r2SCAN meta-GGA predicts that a Zn atom (bonded to 4 O; 2.44 Å from the defect) at interstitial H (charge -1; as a hydroxyl; nearest metals Zn at 2.4 Å, Ga at 2.6 Å, Zn at 2.6 Å, Ga at 2.6 Å and Zn at 3.0 Å) in amorphous ternary oxide containing gallium and zinc in a mole ratio of 1 to 2 (remark: such values missed their lab check; a learned potential made the glass; metals trap two of the electrons, and in HSE06 such forms are almost never as stable as charge +1) has a ⁶⁷Zn quadrupolar coupling constant C_Q of 23.6 MHz and a quadrupolar asymmetry of 0.47.

HSE06 on r2SCAN geometries predicts that a Zn atom (bonded to 4 O; 3.97 Å from the defect) at an O vacancy (charge 0; the missing O was bonded to 1 Ga and 2 Zn; nearest metals Ga at 1.5 Å, Zn at 1.6 Å, Zn at 1.7 Å, Zn at 3.5 Å and Zn at 3.6 Å) in amorphous ternary oxide containing gallium and zinc in a mole ratio of 1 to 1 (remark: such values missed their lab check; a learned potential made the glass) has a ⁶⁷Zn quadrupolar coupling constant C_Q of -16.9 MHz.

LAK on r2SCAN geometries predicts that a Zn atom (bonded to 4 O; 3.68 Å from the defect) at an O vacancy holding one H (charge +1; as H on metal; the missing O was bonded to 1 Ga and 3 Zn; nearest metals Zn at 1.7 Å, Zn at 2.1 Å, Zn at 2.2 Å, Ga at 3.0 Å and Zn at 3.4 Å) in amorphous ternary oxide containing gallium and zinc in a mole ratio of 1 to 5 (remark: such values missed their lab check; a learned potential made the glass; the sign means little, as η is near 1) has a ⁶⁷Zn quadrupolar coupling constant C_Q of -17.4 MHz.

HSE06 on r2SCAN geometries gives a Zn atom (bonded to 4 O; 3.48 Å from the defect) at interstitial H (charge -1; as a hydroxyl; nearest metals Zn at 2.4 Å, Zn at 2.4 Å, Zn at 2.5 Å, Zn at 2.8 Å and In at 2.9 Å) in amorphous In-Ga-Zn-O (In:Ga:Zn = 1:1:2) (remark: such values missed their lab check; a learned potential made the glass; it may ionize in a larger cell; metals trap two of the electrons, and in HSE06 such forms are almost never as stable as charge +1; includes a lasting rearrangement of the glass) a ⁶⁷Zn quadrupolar coupling constant C_Q of -10.3 MHz.

LAK on r2SCAN geometries predicts that a Zn atom (bonded to 4 O at 1.91 to 2.03 Å) in amorphous In-Ga-Zn-O (In:Ga:Zn = 2:1:3) (pristine, quenched model 4) (remark: such values missed their lab check; a learned potential made the glass) has a ⁶⁷Zn quadrupolar coupling constant C_Q of 20.2 MHz.

LAK on r2SCAN geometries predicts that a Zn atom (bonded to 4 O; 3.73 Å from the defect) at an O vacancy holding one H (charge +1; as H on metal; the missing O was bonded to 1 In and 3 Zn; nearest metals In at 2.0 Å, Zn at 2.1 Å, Zn at 2.3 Å, Zn at 3.1 Å and Zn at 3.2 Å) in amorphous ternary oxide containing indium and zinc in a mole ratio of 1 to 5 (remark: such values missed their lab check; a learned potential made the glass) has a ⁶⁷Zn quadrupolar coupling constant C_Q of 18.9 MHz.

r2SCAN with semicore states gives a Zn atom (bonded to 4 O at 1.90 to 2.06 Å) (the 3rd highest in coupling of 3 such) in amorphous ternary oxide containing indium and zinc in a mole ratio of 1 to 1 (pristine, quenched model 6) (remark: such values missed their lab check; a learned potential made the glass) a ⁶⁷Zn quadrupolar coupling constant C_Q of 24.2 MHz.

r2SCAN meta-GGA gives a Zn atom (bonded to 5 O; 3.73 Å from the defect) at an O vacancy (charge +2; the missing O was bonded to 1 In, 1 Ga and 1 Zn; nearest metals Ga at 2.4 Å, Zn at 2.6 Å, In at 2.6 Å, Ga at 2.8 Å and Ga at 2.9 Å) in amorphous In-Ga-Zn oxide (In:Ga:Zn = 1:4:1) (remark: such values missed their lab check; a learned potential made the glass) a ⁶⁷Zn quadrupolar coupling constant C_Q of -22.2 MHz and a quadrupolar asymmetry of 0.40.

LAK on r2SCAN geometries gives a Zn atom (bonded to 4 O; 3.59 Å from the defect) at an O vacancy (charge 0; the missing O was bonded to 3 In and 1 Zn; nearest metals In at 1.2 Å, In at 2.2 Å, In at 2.4 Å, Zn at 2.6 Å and In at 3.6 Å) in amorphous ternary oxide containing indium and zinc in a mole ratio of 2 to 1 (remark: such values missed their lab check; a learned potential made the glass; it may ionize in a larger cell) a ⁶⁷Zn quadrupolar coupling constant C_Q of 22.6 MHz.

r2SCAN with semicore states gives a Zn atom (bonded to 4 O at 1.93 to 2.05 Å) in amorphous ternary oxide containing gallium and zinc in a mole ratio of 2 to 1 (pristine, quenched model 4) (remark: such values missed their lab check; a learned potential made the glass) a ⁶⁷Zn quadrupolar coupling constant C_Q of 17.4 MHz.

LAK on r2SCAN geometries predicts that a Zn atom (bonded to 4 O; 2.32 Å from the defect) at two interstitial H from a split H2 (charge 0; as one H on metal and a hydroxyl; the metals nearest to either H are Zn at 1.7 Å, Zn at 1.7 Å, Zn at 2.3 Å, Ga at 2.4 Å and Ga at 2.6 Å) in low-density amorphous InGaZnO4 (5.53 g/cm³) (remark: such values missed their lab check; a learned potential made the glass) has a ⁶⁷Zn quadrupolar coupling constant C_Q of -29.1 MHz.

LAK on r2SCAN geometries gives a Zn atom (bonded to 5 O at 2.04 to 2.12 Å) in amorphous In-Zn oxide (In:Zn = 1:3) (defect-free, quenched sample 7) (remark: such values missed their lab check; a learned potential made the glass) a ⁶⁷Zn quadrupolar coupling constant C_Q of 11.9 MHz.